formula	theory	remark	insulator density [g/cm³]	insulator's optical permittivity
a-Zr0.6Hf0.4O2 deposited on ML MoS2	r2SCAN	a learned potential made the glass; this method failed its lab check	6.857	4.459